- Cu [Fm-3m], cleavage through a sheet of Ca on Cu sites in the (111) plane, 4.52 Ca per nm² or 1 per 4 primitive cells of the plane, neutral cell, cut between atomic planes 2.06 Å apart: r2SCAN meta-GGA (remark: this method missed its lab check) change in relaxed work of separation per Ca atom (bulk-to-surface segregation energy, negative if embrittling) -2.76 eV, change in relaxed work of separation ΔW_sep/W_sep,0 relative to the pure crystal -63.7 %